Computed values

When an Al0.4375Ga0.5625N/In0.1875Al0.3125Ga0.5N heterostructure on a (0001) GaN substrate is calculated with HSE06 with spin–orbit coupling, the electron barrier from the first layer into the second is -0.643 eV, the calculated first layer's gap is 4.00 eV and the calculated second layer's gap is 3.08 eV. We ran HSE06 with spin–orbit coupling on an InAs0.5P0.5/In0.4375Al0.1875Ga0.375As heterostructure on a (001) In0.75Al0.25As substrate and found that its electron barrier from the first layer into the second is 0.0895 eV, its hole barrier from the first layer into the second is -0.186 eV, its calculated first layer's gap is 0.815 eV and its calculated second layer's gap is 0.719 eV.